When TaSbO5 [Pm] (+2.4% uniaxial strain along [010]) is calculated with MACE-MPA-0 (machine-learned potential) (remark: doubtful), the strain-induced change in total energy is 14.09 meV atom⁻¹ and the axial stress under uniaxial loading (tensile positive) is 12.66 GPa.
We ran PET-OMAD-S (machine-learned potential) on Nb3AsP2 [#5] (+2.4% biaxial strain in the (100) plane, other dimensions held) and found that its strain-induced change in total energy is 21.41 meV atom⁻¹ and its mean in-plane stress (negative in compression) is 8.380 GPa.
We ran DFT (PBE) on BaSrHfTiO6 [F-43m] (+2.4% biaxial strain in the (110) plane) and found that its strain-induced change in total energy is 12.68 meV atom⁻¹ and its mean in-plane stress (negative in compression) is 5.651 GPa.
We ran DFT (PBEsol) on ordered Ta0.5Nb0.5Ru [#123] (-0.8% biaxial strain in the (001) plane) (remark: doubtful) and found that its strain-induced change in total energy is 2.113 meV atom⁻¹.
When tetragonal BaNi2As2 [#139] (+1.2% uniaxial strain along [110]) is calculated with MACE-MPA-0 (machine-learned potential), the strain-induced change in total energy is 0.365 meV atom⁻¹ and the axial stress under uniaxial loading (tensile positive) is 0.485 GPa.
We ran PBE+D3 on alumina [#160] (+2.4% uniaxial strain along [0001], other dimensions held) (remark: doubtful) and found that its strain-induced change in total energy is 6.198 meV atom⁻¹ and its axial stress under uniaxial loading (tensile positive) is 8.777 GPa.
We ran PET-OMat-S (machine-learned potential) on ordered Hg0.5Zn0.5S [#156] (-3% biaxial strain in the (0001) plane) and found that its strain-induced change in total energy is 13.07 meV atom⁻¹ and its mean in-plane stress (negative in compression) is -3.074 GPa.
We ran DFT (PBE) on ordered Ge1.5Si1.5N4 [#6] (+2.4% biaxial strain in the (100) plane) (remark: doubtful) and found that its strain-induced change in total energy is 14.12 meV atom⁻¹.
When magnesium aluminate [#160] (-1.5% biaxial strain in the (0001) plane, other dimensions held) is calculated with PET-MAD-S 1.6 (machine-learned potential), the strain-induced change in total energy is 6.602 meV atom⁻¹ and the mean in-plane stress (negative in compression) is -7.749 GPa.
We ran PBE+D3(BJ) on SnGeSb4Te8 [Cm] (-1% biaxial strain in the (100) plane) and found that its strain-induced change in total energy is 1.409 meV atom⁻¹ and its mean in-plane stress (negative in compression) is -0.732 GPa.
We ran DFT (PBE) on ordered In0.5Al1.5O3 [#8] (+0.5% biaxial strain in the (001) plane) and found that its strain-induced change in total energy is 0.539 meV atom⁻¹ and its mean in-plane stress (negative in compression) is 1.603 GPa.
We ran CHGNet 0.3.0 (machine-learned potential) on epsilon-bismuth oxide [#56] (-0.5% biaxial strain in the (100) plane) (remark: doubtful: it relaxed to a cell whose proportions differ from the given one's by over 8%) and found that its strain-induced change in total energy is 0.245 meV atom⁻¹ and its mean in-plane stress (negative in compression) is -0.421 GPa.